According to TASK on r²SCAN geometries, crystalline GaSb (F-43m) containing 6.25 Ge_Ga impurities per hundred Ga sites (1.1×10²¹ cm⁻³) (periodic array of neutral dopants, at the undoped r2SCAN+rVV10 lattice, no spin-orbit coupling) (remark: the same calculation in HSE06 missed its lab check) has a theoretical change in the gap between the host-like VBM and CBM on doping of -0.250 eV.
At the HSE06 on r²SCAN geometries level, hexagonal GaN (P63mc) with B substituting for 6.25% of the Ga atoms (2.7×10²¹ cm⁻³) (periodic array of neutral dopants, at the undoped r2SCAN lattice, no spin-orbit coupling) (remark: this method missed its lab check) shows a theoretical change in the gap between the host-like VBM and CBM on doping of -0.163 eV.
At the HSE06 on r²SCAN geometries level, wurtzite-phase CdSe (P6_3mc) with an I concentration of 4.9×10²⁰ cm⁻³ (2.78% of the Se sites) (periodic array of neutral dopants, at the undoped r2SCAN+rVV10 lattice, no spin-orbit coupling) (remark: this method missed its lab check) shows a theoretical change in the gap between the host-like VBM and CBM on doping of -0.034 eV.
According to r2SCAN, InSb (F-43m) with Si on 6.25% of the Sb sites (9.0×10²⁰ cm⁻³) (periodic array of neutral dopants, at the undoped r2SCAN+rVV10 lattice, no spin-orbit coupling) (remark: the same calculation in HSE06 missed its lab check) has a theoretical change in the gap between the host-like VBM and CBM on doping of 0.003 eV.
At the r²SCAN on r²SCAN+rVV10 geometries level, 2H-WS₂ (space group P63/mmc) with Sb replacing 1% of the S atoms (3.7×10²⁰ cm⁻³) (bulk layered crystal, periodic array of neutral dopants, at the undoped r2SCAN+rVV10 lattice, no spin-orbit coupling) (remark: the same calculation in HSE06 missed its lab check) shows a theoretical change in the gap between the host-like VBM and CBM on doping of -0.037 eV.
According to LAK on r²SCAN geometries, AlAs (space group F-43m) doped with 6.8×10²⁰ cm⁻³ Se occupying 3.12% of the As sublattice (periodic array of neutral dopants, at the undoped r2SCAN lattice, no spin-orbit coupling) (remark: the same calculation in HSE06 missed its lab check) has a theoretical change in the gap between the host-like VBM and CBM on doping of 0.019 eV.